gas-phase reaction Li(Me-amd) → Li + Me-amd, Me-amd: N,N'-dimethylacetamidinato / CCSD(T)//PBE0-D3(BJ) (remark: not checked against measurements; the program warned about an electronic state) / bond dissociation enthalpy at 298 K 389.6 kJ/mol
the aqueous cleavage of the Si-O bond of Si(CH=CH2)(OH)2-OSiH3 (a cluster model of a low-k film or a silane's monolayer) by acid hydrolysis with H3O⁺, 3 further explicit waters, etchant at 1 mol/L, associative path / ωB97M-V/SMD//B3LYP-D4 (remark: this method missed its lab check; probably too high, as the hydronium must stay beside the bond) / electronic energy of the reactant complex relative to the separated reactants -37.6 kJ/mol / electronic energy of the first transition state relative to the separated reactants (Si-O forms and 2 H transfers) 19.2 kJ/mol / electronic energy of the intermediate relative to the separated reactants (adduct) 13.3 kJ/mol / electronic energy of the product complex relative to the separated reactants -19.8 kJ/mol
low-density non-crystalline InGaZnO₄ (mass density 4.75 g/cm³), In atom (neighbours O at 2.12, 2.15, 2.19 and 2.21 Å; H at 1.80 Å; nearest metal Ga at 3.31 Å; 1.8 Å from the defect) at an O vacancy holding one H (charge +1; as H on metal; the missing O was bonded to 1 In and 2 Ga; nearest metals In at 2.0 Å, Ga at 2.7 Å, Ga at 2.9 Å, Zn at 3.2 Å and Zn at 3.3 Å) / r²SCAN (remark: not checked against measurements; a learned potential made the glass; includes a lasting rearrangement of the glass; without the cell's charged background, about 0.2 eV higher per unit of positive charge; with the core hole its sign may differ) / initial-state In 1s binding-energy shift (relative to its element's mean in the defect-free film) 0.20 eV / initial-state In 1s binding-energy shift (relative to the same atom without the defect) -0.05 eV
the gas-phase dissociative ionization e⁻ + SnMe3(acac) → SnMe2(acac) + CH3⁺ + 2 e⁻, acac: acetylacetonato / ωB97M-V//ωB97X-D3(BJ) (remark: not checked against measurements) / thermochemical threshold energy at 0 K 12.58 eV
gas-phase electron-impact dissociative ionization Os(OH)₂ + e⁻ → OH⁺ + Os(OH) + 2e⁻ / r2SCAN-D4//ωB97X-D3(BJ) (remark: not checked against measurements; a ground state's spin is unsure) / thermochemical threshold energy at 0 K 17.35 eV
(0001) I2 stacking fault in random hcp Ti₀.₈₃₃Al₀.₁₆₇, segregation not included / PBEsol on r2SCAN geometries (remark: the same calculation in r2SCAN missed its lab check) / fault energy 133 mJ/m²
ScNiGa2 (Cmcm), r2SCAN structure, axes a < c < b / LAK / ballistic conductance per area (across the (001) plane) 0.392 ×10¹⁵ S/m² / ballistic conductance per area (across the (100) plane) 0.577 ×10¹⁵ S/m² / ballistic conductance per area (across the (010) plane) 0.400 ×10¹⁵ S/m² / ballistic conductance per area (across the (110) plane) 0.562 ×10¹⁵ S/m² / ballistic conductance per area (across the (101) plane) 0.543 ×10¹⁵ S/m² / ballistic conductance per area (across the (011) plane) 0.438 ×10¹⁵ S/m²
H transfer from NH₃* to iPr-amd* to form HiPr-amd* and NH₂* on Co(0001), HiPr-amd: N,N'-diisopropylacetamidine, iPr-amd: N,N'-diisopropylacetamidinate / r2SCAN+rVV10//rev-vdW-DF2 (remark: not checked against measurements) / reaction energy (each species adsorbed separately) 0.48 eV
amorphous 5:1:6 indium-gallium-zinc oxide, Zn atom (bonded to 4 O; 3.79 Å from the defect) at interstitial H (charge -1; as H on metal; nearest metals In at 2.1 Å, In at 2.2 Å, In at 2.2 Å, In at 2.9 Å and Zn at 2.9 Å) / r²SCAN (remark: such values missed their lab check; a learned potential made the glass; usually not the lowest form at this charge) / quadrupole coupling C_Q of ⁶⁷Zn 16.6 MHz / field-gradient asymmetry η 0.42
bare NiSi(010), in the setting Pnma, whose b is the shortest axis, surface Si atom (bonded to 4 Ni and Si, and to Si of the adsorbate; 0.2 Å above the adsorbate-free surface's top heavy atom) beside intact adsorbed SiH2I2, coverage 0.89 per nm² / r2SCAN+rVV10 (remark: the thin slab distorts; the surface is metastable, as it has a lower form; partly dissociated, with a bond stretched by over 18%; at best metastable, as a reacted form is lower) / shortest bond length Si-Ni 2.28 Å / longest bond length Si-Ni 2.42 Å / bond length Si-Si 2.49 Å / bond length Si-Si (to the adsorbate) 2.38 Å
GeOsZr (P6̄2m), relaxed using the r2SCAN functional / r2SCAN+SOC + Boltzmann transport with a constant mean free path (remark: the same calculation in r2SCAN missed its lab check; a component's sign depends on the scattering that is assumed; so anisotropic that a polycrystal's value can lie far from the mean) / ordinary weak-field Hall coefficient at 295 K (negative if electron-like) (field along a) -1.29 ×10⁻¹⁰ m³/C / ordinary weak-field Hall coefficient at 295 K (negative if electron-like) (field along c) -9.52 ×10⁻¹⁰ m³/C / ordinary weak-field Hall coefficient at 295 K (negative if electron-like) (averaged over directions) -4.04 ×10⁻¹⁰ m³/C
[Ce(C₅H₇O₂)(H₂O)₇]²⁺ in aqueous solution, tricapped trigonal prismatic, doublet, ligand bound by 2 carbonyl O; ligand, in any protonation state: acetylacetonate / ωB97M-V/SMD//B3LYP-D4 with no outer waters / intrinsic atomic orbital charge on Ce 1.41 e / intrinsic atomic orbital charge on the acetylacetonate ligand -0.45 e / mean intrinsic atomic orbital charge per water ligand 0.15 e / intrinsic atomic orbital charge on the most positive H 0.425 e / spin population on Ce 1.01
alpha-quartz O₂Si (P3₂21), Nb_Si center, spin magnetic moments of 2 and 1 μB in charge states -1 and -2, respectively / HISS (remark: one vibration describes it poorly; such barriers missed their lab check, and real ones can be far lower) / classical capture barrier from the configuration-coordinate curves (electron capture at charge -1) 2.45 eV
H_i at the (131) twin boundary in TiSi₂ (C54), 2.74 at./nm² of solute, a < b < c / PBEsol + Landauer transport (remark: the same calculation in r2SCAN missed its lab check on pure metals' clean boundaries; may not be converged) / specific resistance added to the clean boundary's 0.060 fΩ m² / specific resistance 1.98 fΩ m² / mean electron reflection probability 55.2 % / Landauer conductance per area 0.2793 ×10¹⁵ S/m²
O₂* → 2 O* on Cl-precovered Rh(111) (4.0 Cl/nm²), surface cell area 1.01 nm² / RPBE//rev-vdW-DF2 (remark: not checked against measurements) / reaction energy (each species adsorbed separately) -2.04 eV
clean 2×1-reconstructed Si(001) surface, band of the antisymmetric C-H stretch of CH3 bonded to Si (2 modes per cell) at the reacting site after the step SiH3CH3(g) → SiH2CH3* + H* (at neighbouring atoms of two dimers in one row (bare Ge and bare Ge)), cell area 2.4 nm² / GGA-PBEsol (remark: not checked against measurements; the product may have lower forms) / infrared intensity (per cell, field normal to the surface) 0.0 km/mol
V_Si near the SiO₂/Si₀.₇₅Ge₀.₂₅(110) interface (Si₀.₇₅Ge₀.₂₅ pseudomorphic to Si), 4.5 Å into the Si0.75Ge0.25 from interface 2, at a site bonded to 1 Ge + 3 Si, Fermi level at the VBM of Si0.75Ge0.25, against Si / HSE (remark: one site in one model; not checked against measurements) / formation energy (charge +1) 3.81 eV / formation energy (charge -1) 4.04 eV
gas-phase reaction AlI3 + H2O → AlI2(OH) + HI / transition-state theory on PBE0-D3(BJ) (remark: not checked against measurements; the saddle lies below the separated products; the reactants first form a complex; the barrier from the reactants' complex may be much higher) / log10 of the rate per molecule in s⁻¹ under 100 Pa of the co-reactant (200 °C) 3.9 / log10 of the rate per molecule in s⁻¹ under 100 Pa of the co-reactant (300 °C) 3.8 / log10 of the rate per molecule in s⁻¹ under 100 Pa of the co-reactant (400 °C) 3.8
amorphous In-Ga oxide (In:Ga = 2:1), Ga atom (bonded to 5 O; to 4 O without the defect; 3.68 Å from the defect) at an O vacancy holding one H (charge +1; as H on metal; the missing O was bonded to 3 In and 1 Ga; nearest metals In at 2.1 Å, Ga at 2.1 Å, In at 2.4 Å, In at 2.6 Å and In at 3.3 Å) / r²SCAN (remark: not checked against measurements; a learned potential made the glass; without the cell's charged background, about 0.2 eV higher per unit of positive charge; with the core hole its sign may differ) / initial-state Ga 1s binding-energy shift (relative to its element's mean in the defect-free film) 0.01 eV / initial-state Ga 1s binding-energy shift (relative to the same atom without the defect) -0.25 eV
a-Al₂O₃ with an OH site density of 7.2 sites/nm², reaction [C5H7O2]* + Ru(EtCp)2 → EtCp* + [C5H7O2]Ru(EtCp)* (Ru(EtCp)2 = bis(ethylcyclopentadienyl)ruthenium) at a full inhibitor layer of acetylacetone (enol) (bound by Hacac + OH* → C5H7O2* + H2O; 3.6 per nm²), 1.11 nm² supercell / r2SCAN+rVV10 (remark: not checked against measurements; a surface atom is drawn up, over an unknown barrier; from a constrained structure, not a true saddle; one patch of a glass that a learned potential made; the slab has a lower form) / transition-state energy (relative to the separated reactants) 3.63 eV
wurtzite AlN (P6₃mc), Siᵢ center / HSE (remark: the guest may have taken a host atom's site) / distance from the Si atom to its nearest neighbour, N (charge +4) 1.68 Å
interstitial H near the interface of amorphous Al2O3 on amorphous InGa3Zn2O8, 2.4 Å into the amorphous Al2O3 from interface 2, bonded to 1 O at charge +1, bonded to 2 Al at charge -1 / HSE (remark: one site in one model; one charge is only metastable; this method missed its lab check; includes rebonding) / vertical level above valence band of amorphous InGa3Zn2O8 (charge 0 to +1) 0.46 eV / relaxation energy after the vertical transition (charge 0 to +1) 5.36 eV / mass-weighted displacement ΔQ between the charge states (+1/0) 6.4 amu^½ Å
amorphous 4:1:1 indium-gallium-zinc oxide, O atom (bonded to 4 In; to 2 In and 1 Ga without the defect; 1.91 Å from the defect) at an O vacancy holding one H (charge -1; as H on metal; the missing O was bonded to 2 In and 1 Ga; nearest metals In at 1.7 Å, In at 1.8 Å, In at 2.1 Å, In at 3.0 Å and In at 3.6 Å) / HSE06 on r2SCAN geometries (remark: such values missed their lab check; a learned potential made the glass; it may ionize in a larger cell; metals trap two of the electrons, and in HSE06 such forms are almost never as stable as charge +1; the sign means little, as η is near 1) / quadrupole coupling C_Q of ¹⁷O 3.33 MHz
F_i defect in amorphous In-Ga-Zn oxide, cation ratio In:Ga:Zn = 4:2:3, EF at the CBM, referenced to ½F₂ / HISS (remark: a learned potential made the glass; not checked against measurements) / standard deviation over sites of the formation energy (charge -1) 0.52 eV